| Compound | Symmetry | Functional | Result |
|---|---|---|---|
| orthorhombic NbFeNi | Imma | DFT-r2SCAN | elastic stiffness C11 353 GPa; elastic stiffness C12 92.7 GPa; elastic stiffness C13 134 GPa; elastic stiffness C22 313 GPa; elastic stiffness C23 159 GPa; elastic stiffness C33 273 GPa |
| Y2ScAlO | P4/mmm | DFT-r2SCAN | principal EFG component Vzz at the Al site -0.85 ×10²¹ V/m²; electric field gradient asymmetry η at the aluminum nucleus 0.00; Al NQCC (absolute value) 3.01 MHz; max. NQR freq. (Al) 0.902 MHz; principal EFG component Vzz at the O site -0.89 ×10²¹ V/m²; electric field gradient asymmetry η at the oxygen nucleus 0.00 |
| monoclinic C8H2Cu2N12O | C2/c | r2SCAN+rVV10 | elastic stiffness C46 5.9 GPa |
| Pd5AuP | P4/mmm | DFT-r2SCAN | Pd 4d partial density of states at the Fermi level per eV per Pd atom 0.34; Au 5d partial density of states at the Fermi level per eV per Au atom 0.15; P 3p partial density of states at the Fermi level per eV per P atom 0.36 |
| hexagonal LaPdZn3 | P6_3/mmc | DFT-r2SCAN | ħω_p (intraband, unscreened) 3.41 eV; lowest plasmon energy ħω_pl 12.15 eV; Q_LSP (−ε′/ε″) at 633 nm 0.40; solar absorptance of an opaque sample 37 %; daylight transmittance of a 10 nm film 28 %; hyperbolic bandwidth 0.00 eV |
| SrNi2F8 | C2 | r2SCAN+U | Curie point Tc 25 K; molecular-field ordering temperature 41 K; asymptotic Curie temperature 41 K; total magnon bandwidth W_mag 34 meV; quadratic spin-wave dispersion coefficient 35 meV Å²; exchange stiffness 0.20 pJ/m |
| orthorhombic CsAgCu2I4 | I222 | DFT-HSE06 | theoretical Eg^dir 3.90 eV; theoretical band-gap energy (incl. SOC) 3.56 eV; theoretical lowest direct energy gap with spin–orbit effects 3.74 eV |
| orthorhombic Ir6ZnGa5 | Immm | DFT-r2SCAN | 4p-projected electron count per Ga site in the occupied bands 2.2; occupied Ga 4p band centre relative to EF -5.49 eV |
| orthorhombic Y4BiAs2 | Cmcm | r2SCAN+rVV10 | electronic density of states at the Fermi level N(EF) 0.51 per eV per atom |
| hexagonal Ba2SrGa2Al3 | P6_3/mmc | DFT-r2SCAN | 5p-projected electron count per Ba site in the occupied bands 5.9; occupied Ba 5p band centre relative to EF -13.42 eV; 4s-projected electron count per Ga site in the occupied bands 1.4; occupied Ga 4s band centre relative to EF -5.46 eV; 4p-projected electron count per Ga site in the occupied bands 2.8; occupied Ga 4p band centre relative to EF -1.58 eV |
| HfCuGa | P-6m2 | DFT-r2SCAN | σ_abs/V for a small spherical nanoparticle in water at λ = 400–700 nm 15 μm²/μm³; σ_abs/V for a small spherical nanoparticle in water at λ = 700–1350 nm 4.3 μm²/μm³ |
| orthorhombic Y4AlSbS9 | Aea2 | r2SCAN shifted to the HSE06 gap | long-wavelength index of refraction 2.60; ε∞ 6.74; n at 589 nm 2.77; birefringence Δn at long wavelengths 0.118; birefringence at 589 nm 0.155; Abbe coefficient 12 |